Computed values

DFT-r2SCAN gives Li3Gd(BO3)2 (P21/c) (at 600 K) a median heat-carrier MFP of 14 nm, a median heat-carrier speed of 3.0 km/s and a median lifetime of the phonons responsible for heat conduction of 4.6 ps.

DFT-r2SCAN gives SrSbAsO$_6$ (P312) (at 600 K) a median heat-carrier MFP of 15 nm, a median heat-carrier speed of 3.0 km/s and a median lifetime of the phonons responsible for heat conduction of 5.3 ps.

DFT-r2SCAN gives AgO (P21/c) (at 600 K) a median heat-carrier MFP of 4.7 nm, a median heat-carrier speed of 1.9 km/s and a median lifetime of the phonons responsible for heat conduction of 2.7 ps.

DFT-r2SCAN predicts that Hf$_3$Ni$_4$Sb$_2$As$_2$ (I$\bar{4}$2m) (at 600 K) has a median heat-carrier MFP of 30 nm, a median heat-carrier speed of 2.5 km/s and a median lifetime of the phonons responsible for heat conduction of 9.7 ps.

r2SCAN+rVV10 predicts that Ba$_4$SiAs$_4$ (P$\bar{4}$3n) (at 600 K) has a median heat-carrier MFP of 35 nm, a median heat-carrier speed of 1.9 km/s and a median lifetime of the phonons responsible for heat conduction of 14 ps.

r2SCAN+rVV10 gives MgMn3Se4 (Pmn21) (at 300 K) a median heat-carrier MFP of 120 nm, a median heat-carrier speed of 1.8 km/s and a median lifetime of the phonons responsible for heat conduction of 60 ps.

DFT-r2SCAN gives Cu$_2$CdSnSe$_2$S$_2$ (C2) (at 300 K) a median heat-carrier MFP of 170 nm, a median heat-carrier speed of 2.1 km/s and a median lifetime of the phonons responsible for heat conduction of 56 ps.

DFT-r2SCAN predicts that ferrite (Fe) (at 300 K) has a median heat-carrier MFP of 61 nm, a median heat-carrier speed of 2.9 km/s and a median lifetime of the phonons responsible for heat conduction of 14 ps.

DFT-r2SCAN gives BeGeAs2 (I-42d) (at 300 K) a median heat-carrier MFP of 330 nm, a median heat-carrier speed of 2.9 km/s and a median lifetime of the phonons responsible for heat conduction of 120 ps.

r2SCAN+rVV10 gives As$_2$Te$_5$ (C2/m) (at 300 K) a median heat-carrier MFP of 8.1 nm, a median heat-carrier speed of 1.4 km/s and a median lifetime of the phonons responsible for heat conduction of 6.9 ps.

DFT-r2SCAN predicts that Mn4RhS8 (C2/m) (at 600 K) has a median heat-carrier MFP of 17 nm, a median heat-carrier speed of 2.8 km/s and a median lifetime of the phonons responsible for heat conduction of 5.9 ps.

DFT-r2SCAN gives CaCuO$_2$ (P4/mmm) (at 300 K) a median heat-carrier MFP of 10 nm, a median heat-carrier speed of 4.0 km/s and a median lifetime of the phonons responsible for heat conduction of 2.9 ps.

r2SCAN+U gives CrSnIrO$_6$ (P4$_2$nm) (at 600 K) a median heat-carrier MFP of 53 nm, a median heat-carrier speed of 3.5 km/s and a median lifetime of the phonons responsible for heat conduction of 13 ps.

DFT-r2SCAN predicts that Ag$_2$CdO$_4$ (I4$_1$/a) (at 600 K) has a median heat-carrier MFP of 14 nm, a median heat-carrier speed of 2.4 km/s and a median lifetime of the phonons responsible for heat conduction of 5.3 ps.

r2SCAN+U predicts that ZnAlCrO4 (Imma) (at 300 K) has a median heat-carrier MFP of 150 nm, a median heat-carrier speed of 4.2 km/s and a median lifetime of the phonons responsible for heat conduction of 30 ps.

DFT-r2SCAN gives BiCuZrS$_4$ (Imma) (at 300 K) a median heat-carrier MFP of 73 nm, a median heat-carrier speed of 2.1 km/s and a median lifetime of the phonons responsible for heat conduction of 30 ps.

DFT-r2SCAN gives anatase HfO2 (I41/amd) (at 300 K) a median heat-carrier MFP of 37 nm, a median heat-carrier speed of 2.8 km/s and a median lifetime of the phonons responsible for heat conduction of 11 ps.

DFT-r2SCAN gives Ca$_3$Pd$_2$ (R$\bar{3}$) (at 300 K) a median heat-carrier MFP of 27 nm, a median heat-carrier speed of 2.0 km/s and a median lifetime of the phonons responsible for heat conduction of 14 ps.

DFT-r2SCAN gives GaAsO$_4$ (I4$_1$md) (at 600 K) a median heat-carrier MFP of 13 nm, a median heat-carrier speed of 4.1 km/s and a median lifetime of the phonons responsible for heat conduction of 2.8 ps.

r2SCAN+U gives SrMg$_{14}$FeO$_{16}$ (Pmmm) (at 300 K) a median heat-carrier MFP of 3.5 nm, a median heat-carrier speed of 4.1 km/s and a median lifetime of the phonons responsible for heat conduction of 1.0 ps.

DFT-r2SCAN gives Y$_2$WO$_6$ (P2$_1$2$_1$2$_1$) (at 600 K) a median heat-carrier MFP of 21 nm, a median heat-carrier speed of 2.8 km/s and a median lifetime of the phonons responsible for heat conduction of 6.6 ps.

DFT-r2SCAN gives TiAu$_4$ (I4/m) (at 300 K) a median heat-carrier MFP of 11 nm, a median heat-carrier speed of 1.5 km/s and a median lifetime of the phonons responsible for heat conduction of 6.4 ps.

DFT-r2SCAN gives NbPt3 (Pmmn) (at 300 K) a median heat-carrier MFP of 16 nm, a median heat-carrier speed of 2.0 km/s and a median lifetime of the phonons responsible for heat conduction of 7.9 ps.

r2SCAN+U predicts that CoPdPt2O6 (Cmmm) (at 300 K) has a median heat-carrier MFP of 94 nm, a median heat-carrier speed of 3.1 km/s and a median lifetime of the phonons responsible for heat conduction of 26 ps.

DFT-r2SCAN gives scheelite LuVO$_4$ (at 600 K) a median heat-carrier MFP of 14 nm, a median heat-carrier speed of 2.9 km/s and a median lifetime of the phonons responsible for heat conduction of 3.6 ps.

DFT-r2SCAN gives Ca3HfZr2N6 (C2/m) (at 600 K) a median heat-carrier MFP of 5.3 nm, a median heat-carrier speed of 3.7 km/s and a median lifetime of the phonons responsible for heat conduction of 1.8 ps.

r2SCAN+U predicts that Mg$_{14}$ZnNiO$_{16}$ (P4/mmm) (at 300 K) has a median heat-carrier MFP of 220 nm, a median heat-carrier speed of 5.8 km/s and a median lifetime of the phonons responsible for heat conduction of 42 ps.

DFT-r2SCAN gives Zr3Ni4Sb2As2 (I-42m) (at 600 K) a median heat-carrier MFP of 22 nm, a median heat-carrier speed of 2.8 km/s and a median lifetime of the phonons responsible for heat conduction of 6.5 ps.

r2SCAN+rVV10 predicts that La$_2$YScSe$_6$ (P2$_1$/c) (at 300 K) has a median heat-carrier MFP of 8.9 nm, a median heat-carrier speed of 1.6 km/s and a median lifetime of the phonons responsible for heat conduction of 6.2 ps.

r2SCAN+rVV10 predicts that Ca2BrClF2 (P4mm) (at 600 K) has a median heat-carrier MFP of 3.9 nm, a median heat-carrier speed of 2.7 km/s and a median lifetime of the phonons responsible for heat conduction of 1.6 ps.

r2SCAN+rVV10 gives La2Se3 (P21/m) (at 600 K) a median heat-carrier MFP of 8.1 nm, a median heat-carrier speed of 1.9 km/s and a median lifetime of the phonons responsible for heat conduction of 4.6 ps.

r2SCAN+rVV10 gives BiCuSe$_2$ (Pnma) (at 300 K) a median heat-carrier MFP of 47 nm, a median heat-carrier speed of 1.3 km/s and a median lifetime of the phonons responsible for heat conduction of 30 ps.